- rhombohedral MgNbO3 (space group No. 161): r2SCAN highest magnetic moment on any atom 0.50 μ_B, μ_0M_s 0.21 T, spin polarization ratio at the Fermi energy (absolute value) 100 %, min(E_non-FM) − E_FM 47 meV per magnetic atom
- cubic PaNiSn (space group No. 216): r2SCAN highest magnetic moment on any atom 0.58 μ_B, μ_0M_s 0.15 T, spin polarization ratio at the Fermi energy (absolute value) 29 %, min(E_non-FM) − E_FM 17.8 meV per magnetic atom
- tetragonal La4Bi2O3 (space group No. 134): r²SCAN+rVV10 (remark: the magnetic order is undecided) highest magnetic moment on any atom 0.05 μ_B, μ_0M_s 0.04 T, spin polarization ratio at the Fermi energy (absolute value) 2 %
- trigonal Mg2MnF6 (space group No. 162): r²SCAN+U (remark: the magnetic order is undecided) highest magnetic moment on any atom 4.32 μ_B, μ_0M_s 0.00 T, min(E_non-FM) − E_FM 0.0 meV per magnetic atom
- orthorhombic HfTa6O12 (space group No. 44): r2SCAN (remark: the magnetic order is undecided) highest magnetic moment on any atom 0.08 μ_B, μ_0M_s 0.05 T, spin polarization ratio at the Fermi energy (absolute value) 7 %, min(E_non-FM) − E_FM 1 meV per magnetic atom
- trigonal Sr3FeVReO9 (space group No. 156): r2SCAN (remark: the magnetic order is undecided) highest magnetic moment on any atom 3.73 μ_B, μ_0M_s 0.00 T, spin polarization ratio at the Fermi energy (absolute value) 0.00 %
- orthorhombic TaV3O8 (space group No. 71): r²SCAN+U highest magnetic moment on any atom 1.43 μ_B, μ_0M_s 0.37 T, min(E_non-FM) − E_FM 8 meV per magnetic atom
- rhombohedral CoBe6 (space group No. 148): r2SCAN highest magnetic moment on any atom 1.40 μ_B, μ_0M_s 0.00 T, spin polarization ratio at the Fermi energy (absolute value) 0.00 %, min(E_non-FM) − E_FM -10 meV per magnetic atom
- orthorhombic KCuAlO3 (space group No. 51): r²SCAN+U highest magnetic moment on any atom 0.68 μ_B, μ_0M_s 0.00 T, min(E_non-FM) − E_FM -6 meV per magnetic atom
- orthorhombic CoTiTa2O8 (space group No. 65): r²SCAN+U highest magnetic moment on any atom 2.61 μ_B, μ_0M_s 0.00 T, min(E_non-FM) − E_FM -4 meV per magnetic atom
- monoclinic LiCuF4 (space group No. 14): r2SCAN highest magnetic moment on any atom 1.16 μ_B, μ_0M_s 0.00 T, min(E_non-FM) − E_FM -103 meV per magnetic atom
- Gd2Mn2O7 (space group Fd-3m): r2SCAN highest magnetic moment on any atom 6.81 μ_B, μ_0M_s 1.87 T, min(E_non-FM) − E_FM 4 meV per magnetic atom
- hexagonal CeTa3Se6 (space group No. 182): r2SCAN (remark: the magnetic order is undecided) highest magnetic moment on any atom 1.06 μ_B, μ_0M_s 0.00 T
- hexagonal PaUTi (space group No. 187): r2SCAN highest magnetic moment on any atom 0.84 μ_B, μ_0M_s 0.00 T, spin polarization ratio at the Fermi energy (absolute value) 0.00 %, min(E_non-FM) − E_FM -39 meV per magnetic atom
- ZrIrIn (space group P-62m): r2SCAN (remark: the magnetic order is undecided) highest magnetic moment on any atom 0.23 μ_B, μ_0M_s 0.02 T, spin polarization ratio at the Fermi energy (absolute value) 23 %, min(E_non-FM) − E_FM 1 meV per magnetic atom
- Ru2VO6 (space group P42/mnm): r2SCAN highest magnetic moment on any atom 0.78 μ_B, μ_0M_s 0.02 T, spin polarization ratio at the Fermi energy (absolute value) 6 %
- orthorhombic V2W3O12 (space group No. 60): r²SCAN+U highest magnetic moment on any atom 1.49 μ_B, μ_0M_s 0.00 T, min(E_non-FM) − E_FM -1 meV per magnetic atom
- tetragonal Sr2La (space group No. 129): r2SCAN highest magnetic moment on any atom 0.06 μ_B, μ_0M_s 0.00 T, spin polarization ratio at the Fermi energy (absolute value) 0.00 %, min(E_non-FM) − E_FM -38 meV per magnetic atom
- tetragonal LiNi4O5 (space group No. 87): r2SCAN highest magnetic moment on any atom 1.49 μ_B, μ_0M_s 0.00 T, spin polarization ratio at the Fermi energy (absolute value) 0.00 %, min(E_non-FM) − E_FM -42 meV per magnetic atom
- Cr3Te5 (space group Pm-3m): SCAN highest magnetic moment on any atom 4.01 μ_B, μ_0M_s 0.69 T, spin polarization ratio at the Fermi energy (absolute value) 66 %, min(E_non-FM) − E_FM 23 meV per magnetic atom
- rhombohedral Ba2Ta5Nb10O32 (space group No. 146): r2SCAN (remark: the magnetic order is undecided) highest magnetic moment on any atom 0.31 μ_B, μ_0M_s 0.00 T
- monoclinic CuTa2O6 (space group No. 12): r²SCAN+U highest magnetic moment on any atom 0.75 μ_B, μ_0M_s 0.00 T, min(E_non-FM) − E_FM -11 meV per magnetic atom
- orthorhombic Mg2Ni (space group No. 63): r2SCAN (remark: the magnetic order is undecided) highest magnetic moment on any atom 0.30 μ_B, μ_0M_s 0.06 T, spin polarization ratio at the Fermi energy (absolute value) 5 %, min(E_non-FM) − E_FM 0.5 meV per magnetic atom
- monoclinic Cu2ScO4 (space group No. 15): r²SCAN+U highest magnetic moment on any atom 0.63 μ_B, μ_0M_s 0.00 T, min(E_non-FM) − E_FM -5 meV per magnetic atom